Within PBEsol on HSE06 geometries, the oxygen-carbon pair (O_C–C_Si) in 3C-SiC (3C polytype, charge +1, spin 1/2, about C3v symmetry, nucleus: Si with 4 C at 1.87 to 1.94 Å, 3.05 Å from the atom with the most spin, mean of 6 alike) (remark: the isotropic part lacks core polarization) is found to have an A_iso(²⁹Si) of -8.00 MHz and a silicon-29 dipolar hyperfine coupling constant (A∥ − A_iso)/2 of -1.63 MHz.